{"formula": "pyrite platinum pernitride", "xc": "DFT (LDA)", "electron effective mass [m_0]": 0.76}
{"formula": "RbNa2TaSe4 (100)", "sg": "I-42m", "case": "15.1 Å slab", "xc": "PET-MAD-S 1.6 (machine-learned potential)", "surface energy [J/m2]": 0.21}
{"formula": "Sc2FeSi2", "sg": "C2/m", "case": "aluminum substitutional on silicon (3-fold site), 1 of 12 replaced", "xc": "vdW-DF2", "remark": "doubtful: it includes the strain energy of another functional's geometry", "substitution energy [eV]": 0.45}
{"formula": "Cs2Rb2Cd4Sb3As", "sg": "I4mm", "xc": "vdW-DF-cx", "mean density of states in a window of roughly ±0.4 eV centred on E_F [states/eV per atom]": 0.123}
{"formula": "AgHg2GaS2Se2", "sg": "Cm", "xc": "BEEF-vdW", "ΔE_f [eV per atom]": -0.24}
{"formula": "Y2NbVO8", "sg": "I-4m2", "xc": "DFT (LDA)", "directional harmonic mean hole mass ⟨1/m_h*⟩⁻¹ [m_0]": 7.888}
{"formula": "ScCo6Ge6", "sg": "P6/mmm", "case": "(10-11) surface, 3.8 Å film", "xc": "r²SCAN+rVV10", "mean density of states in a window of roughly ±0.2 eV centred on E_F [states/eV per atom]": 0.699}
{"formula": "Al2SSe2", "sg": "I41md", "case": "tellurium substitutional on sulfur, 1 of 6 replaced", "xc": "r²SCAN+rVV10", "calculated largest energy gap near the Fermi level [eV]": 2.825, "calculated highest occupied to lowest unoccupied eigenvalue gap [eV]": 2.825}
{"formula": "AuSbS2 (010)", "sg": "P-1", "case": "11.6 Å slab", "xc": "hybrid DFT (HSE06)", "calculated E_gap [eV]": 1.47}
{"formula": "Fe2AlGe", "sg": "Fm-3m", "case": "antimony substitutional on germanium, 1 of 8 replaced", "xc": "DFT (r2SCAN)", "remark": "doubtful", "total spin magnetic moment of the cell [Bohr magnetons]": 0.935}
{"formula": "L12 Au3Cu", "case": "niobium substitutional on copper, 1 of 8 replaced", "xc": "PET-OMAD-S (machine-learned potential)", "substitution energy [eV]": 0.26}
{"formula": "ordered PtS1.5Se0.5", "case": "two-dimensional crystal", "xc": "hybrid DFT (HSE06)", "remark": "doubtful", "IP [eV]": 6.97}
{"formula": "Fr3HCl2", "sg": "P-3m1", "case": "Ba substituting for Fr (next to 3 Cl and 3 H), 1 in 12", "xc": "DFT (LDA)", "remark": "doubtful", "total spin magnetic moment of the cell [Bohr magnetons]": 0.001, "largest single-site spin moment (m_max) [Bohr magnetons]": 0.000}
{"formula": "Rh2Pt (100)", "sg": "Pnma", "case": "8.1 Å slab", "xc": "hybrid DFT (HSE06)", "calculated E_gap [eV]": 0.00}
{"formula": "LaTa4O12", "sg": "Im-3m", "case": "antimony substitutional on tantalum, 1 of 8 replaced", "xc": "r²SCAN+SOC", "substitution energy [eV]": 5.78}
{"formula": "WMo2Se6", "case": "neutral Se-on-Mo antisite (site 1 of 2) in a sheet, 27-atom cell", "xc": "DFT-PBEsol", "IP [eV]": 4.83}
{"formula": "PdAu3Cu2Sn8", "sg": "Pm", "xc": "HSE12s", "remark": "doubtful: it includes the strain energy of another functional's geometry", "energy relative to the composition-weighted average of Pd2CuSn4 and Au2CuSn4 in their R-3m forms [meV/atom]": -2.480}
{"formula": "Y2InSn2", "sg": "P4/mbm", "case": "(100) surface, 7.7 Å film", "xc": "hybrid DFT (HSE06)", "remark": "doubtful", "mean density of states in a window of roughly ±0.2 eV centred on E_F [states/eV per atom]": 0.370}
{"formula": "Cu4Cd2Si2Te3S5", "sg": "Pm", "xc": "DFT (r2SCAN)", "directional harmonic mean hole mass ⟨1/m_h*⟩⁻¹ [m_0]": 0.478, "energy relative to the composition-weighted average of Cu2CdSiS4 and Cu2CdSiTe4 in their Pmn21 forms [meV/atom]": 56.04}
{"formula": "SrMgLaIn (110)", "sg": "F-43m", "case": "11.2 Å slab", "xc": "r²SCAN+rVV10", "surface energy [J/m2]": 0.80}
{"formula": "B5PAs2Sb2", "sg": "Imm2", "case": "(010) surface, 6.9 Å film", "xc": "DFT-PBEsol", "work function φ [eV]": 4.83}
{"formula": "Cr5Fe3 (010)", "sg": "Cmmm", "case": "9.9 Å slab", "xc": "DFT-PBEsol", "remark": "doubtful", "work function φ [eV]": 4.94}
{"formula": "SrScAgTe2Se", "sg": "Cmc21", "xc": "PET-OMat-S+D3(BJ) (machine-learned potential)", "Voigt–Reuss–Hill shear modulus [GPa]": 22.10, "Hill Young's modulus E_H [GPa]": 56.92, "highest Γ-point phonon frequency of the simulation cell [cm-1]": 222.9, "energy relative to the composition-weighted average of SrScAgTe3 and SrScAgSe3 in their Cmcm forms [meV/atom]": 14.51, "Poisson's ratio (Hill)": 0.288, "isotropic aggregate V_P [km s⁻¹]": 3.522}
{"formula": "aluminium oxide (110)", "sg": "C2/c", "case": "9.3 Å slab", "xc": "hybrid DFT (HSE06)", "electron affinity (EA) [eV]": 3.36, "experiment": "Al2O3 (phase not stated): electron affinity = 1.92 eV"}